| Compound | Space group | System | Theory | Isomer shift against a source in SmPd3 (Gd) [mm/s] | Quadrupole coupling (Gd) [mm/s] | Field gradient Vzz (Gd) [×10²¹ V/m²] | Field gradient's asymmetry (Gd) |
|---|---|---|---|---|---|---|---|
| gadolinium gold aluminum silicide (Gd<sub>2</sub>Au<sub>5</sub>Al<sub>10</sub>Si<sub>2</sub>) | I4/mmm, no. 139 | Mössbauer hyperfine parameters of 155Gd | r²SCAN | 0.65 | 4.24 | 9.64 | 0.00 |
| sodium gadolinium copper sulfide (NaGd<sub>2</sub>CuS<sub>4</sub>) | Cmcm, no. 63 | Mössbauer hyperfine parameters of 155Gd | r²SCAN | 0.53 | -0.80 | -1.82 | 0.27 |
| CsGdMgSe3 | Cmcm | 155Gd Mössbauer spectrum | r²SCAN+rVV10 | 0.51 | 3.48 | 7.90 | 0.48 |
| gadolinium copper tin sulfide (Gd<sub>3</sub>CuSnS<sub>7</sub>) | P6<sub>3</sub>, no. 173 | Mössbauer hyperfine parameters of 155Gd | r²SCAN | 0.59 | -4.61 | -10.5 | 0.36 |
| lanthanum gadolinium oxide (La<sub>15</sub>GdO<sub>24</sub>) | C2, no. 5 | Mössbauer hyperfine parameters of 155Gd | r²SCAN | 0.53 | -4.68 | -10.6 | 0.14 |
| Gd2V2O7 | Fd-3m | 155Gd Mössbauer spectrum | r²SCAN | 0.55 | -12.13 | -27.5 | 0.02 |
| barium gadolinium iodide (BaGdI<sub>4</sub>) | C2/c, no. 15 | Mössbauer hyperfine parameters of 155Gd | r²SCAN+rVV10 | 0.83 | -7.06 | -16.0 | 0.10 |
| GdO(NO<sub>3</sub>) | Aem2, no. 39 | Mössbauer hyperfine parameters of 155Gd | r²SCAN+rVV10 | 0.55 | 4.43 | 10.1 | 0.16 |